Simulation summary

[rev-vdW-DF2] subsurface B_i in Mo(111), B in its lowest-energy position at depths up to 2.15 Å, 1.9 atoms nm⁻² (remark: a host atom moved far off its site): vertical offset of B above the highest atoms of the clean substrate = -2.32 Å, minimum B–Mo interatomic distance = 2.07 Å, net Bader charge of B = -0.66 e